Simulation summary

## α-cristobalite SiO2(101) with 4.9 single silanols per nm², Hf atom (in HHfI2O; bonded to O and 2 I, and to 2 O of the surface) of the adsorbed product of the step O-HfI3* + H2O → O-HfI2(OH)* + HI (earlier: HfI4 binds at O-H and loses I as HI), coverage 0.61 per nm²
r²SCAN+rVV10 results
remark: the product may have lower forms
r(Hf-O): 1.97 angstrom
minimum Hf–I bond length: 2.72 angstrom
longest Hf–I bond: 2.79 angstrom
closest Hf–O contact distance to the surface: 1.92 angstrom
max. Hf-O bond length (adsorbate-substrate): 2.31 angstrom
Δz above the uppermost heavy atom of the adsorbate-free surface: 1.2 angstrom

## bare Ru(0001), Hf atom (in C13H17HfO; bonded to O and 10 C, and to 2 Ru of the surface) of reacted Hf(MeCp)2Me(OMe) (split into C13H17HfO (on Ru) and CH3 (on Ru)), coverage 0.63 per nm²
r²SCAN+rVV10 results
remark: other products may be lower
r(Hf-O): 2.03 angstrom
minimum Hf–C bond length: 2.46 angstrom
longest Hf–C bond: 2.72 angstrom
closest Hf–Ru contact distance to the surface: 2.68 angstrom
max. Hf-Ru bond length (adsorbate-substrate): 3.24 angstrom
Δz above the uppermost heavy atom of the adsorbate-free surface: 2.6 angstrom

## hydroxylated α-Al2O3(0001) slab carrying 15.3 bridging OH groups per square nanometer of surface, Hf atom (in C13H17HfO; bonded to O and 6 C, and to 3 O of the surface) of the adsorbed product of the step O-H* + Hf(MeCp)2Me(OMe) → O-Hf(MeCp)2(OMe)* + CH4, areal coverage of 0.73 per square nanometer
r²SCAN+rVV10 results
remark: the product may have lower forms
r(Hf-O): 2.00 angstrom
minimum Hf–C bond length: 2.49 angstrom
longest Hf–C bond: 2.57 angstrom
closest Hf–O contact distance to the surface: 2.06 angstrom
max. Hf-O bond length (adsorbate-substrate): 2.38 angstrom
Δz above the uppermost heavy atom of the adsorbate-free surface: 1.8 angstrom

## hydroxylated monoclinic HfO2(-111), with 2.3 terminal OH and 2.3 bridging OH per nm², Hf atom (in C12H15HfO; bonded to O and 10 C, and to O of the surface) of the adsorbed product of the step O-Hf(MeCp)2(OMe)* + H2O → O-Hf(MeCp)2(OH)* + MeOH (earlier: Hf(MeCp)2Me(OMe) binds at O-H and loses Me as CH4), coverage 0.76 per nm²
r²SCAN+rVV10 results
remark: the product may have lower forms
r(Hf-O): 2.10 angstrom
minimum Hf–C bond length: 2.49 angstrom
longest Hf–C bond: 2.59 angstrom
bond length between adsorbate Hf and surface O: 1.94 angstrom
Δz above the uppermost heavy atom of the adsorbate-free surface: 1.6 angstrom